crystal & symmetry & system & method & calculated E$_g$ [eV] \\
\hline
AgCuCoSn & F-43m & at 10 GPa & LDA (VWN) & 0.00 \\